Computed values

[DFT-HSE06] AgRbS (I4/mmm, tetragonal): calculated minimum direct band gap = 2.94 eV
[DFT-r2SCAN] MoN3Nb5 (Cm, monoclinic): net magnetization = 0.00 μ_B/atom
[DFT-PBE] YHf4OsAu4 (P4/m): atomic volume = 19.9 Å³/atom
[r2SCAN+U] AgF7KV (Imma, orthorhombic): ρ = 3.13 g/cm3, ΔE vs. competing phases = 35 meV per atom